Computed values

Formula & Symmetry & Case & Theory & Remark & Result & lab value \\
\hline
In5As3Se3 & Pmm2 & - & HSE & - & theoretical bandgap 0.87 eV & - \\
LiNdO$_2$ & P2$_1$/c & - & HSE & 4f levels left out & theoretical bandgap 5.01 eV & - \\
Bi13Sb2 & C2/m & - & r2SCAN+rVV10 & - & average volume per atom 34.3 Å3/atom & - \\
Er2SiO4Se & Pbcm & (100) surface & r²SCAN & - & surface energy 0.74 J/m2 & - \\
NaNbO2 & P63/mmc & - & HSE & - & static dielectric constant ε$_0$ 10.5 & - \\
Ti2Nb4O & C2/m & spin-orbit: if heavy & linear response in r2SCAN & - & electron-phonon coupling constant λ 1.02 & - \\
AgAuSb2Te2 & Cc & - & r2SCAN+rVV10 & - & ΔE$_f$ -0.07 eV per atom & - \\
Cs$_4$B$_6$Bi$_5$Sb$_6$ & R3 & - & HSE & - & ΔE$_f$ -0.18 eV per atom & - \\
Nb$_3$V$_3$O$_8$ & P2$_1$ & - & r2SCAN+DMFT at 600 K with no U on the anions & - & E(α = 5 μm⁻¹) in DMFT (insulator) 1.1 eV; DMFT solar absorptance of an insulating film 200 nm thick 80 %; optical absorption coefficient α at λ = 633 nm (DMFT) 20.8 per μm; DMFT reflectance at 633 nm 32 % & - \\
In$_2$Se$_3$ & P2$_1$ & - & HSE & - & theoretical bandgap 1.16 eV & In2Se3 (α): band gap 1.2 eV \\
SrY$_2$B$_{15}$H$_2$ & I4/mmm & - & r²SCAN & - & net magnetization 0.00 μ_B/atom & - \\
Co$_3$Ir & P6$_3$/mmc & (30$\bar{3}$1) surface plane & r²SCAN & - & work function 4.84 eV & - \\
BeSiS$_3$ & I$\bar{4}$2d & - & r2SCAN+rVV10 & - & crystal density 2.48 g/cm^3; signed distance to the hull of all other phases (positive above) 42 meV/atom; cohesive energy 4.49 eV per atom & - \\
AgGa$_2$Si$_2$AsP$_4$ & P1 & - & HSE & - & theoretical min. direct gap 2.19 eV; theoretical band gap with SOC 1.88 eV & - \\
LaYTi$_2$O$_4$N$_2$ & Pc & - & r²SCAN & - & net magnetization 0.00 μ_B/atom & - \\
half-Heusler ScNiBi & - & - & r²SCAN & - & crystal density 8.67 g/cm^3; signed distance to the hull of all other phases (positive above) -136 meV/atom; cohesive energy 4.36 eV per atom & - \\